First-principles data

Within DFT-PBEsol, the point defect C_Be in wurtzite beryllium monoxide (relaxed off-site C, interstitial–vacancy-like configuration, defect charge -2) is found to have an interatomic distance from C to its 2nd nearest O among the neighbours of C and of its original site of 2.58 Å, a longitudinal force constant between C and the 2nd nearest of the O atoms neighboring it or its starting site of -0.7 eV/Å², a 3rd shortest C–O distance, counting neighbors of C and of its unrelaxed position of 2.97 Å, a C–O bond-stretching force constant (3rd closest O atom among the neighbours of C and of its original site) of 0.1 eV/Å², a carbon–oxygen separation for the 4th closest O in the combined coordination environment of C and its unrelaxed site of 3.16 Å and a C–O stretching force constant for the 4th nearest O among the neighbors of C and of its initial site of -0.3 eV/Å².